Ti$_4$CoNi intermetallic in Cmmm by EAM (force field) => enthalpy of mixing ΔH$_{mix}$ from the I4/mmm end members Ti$_2$Co and Ti$_2$Ni 0.124 meV/atom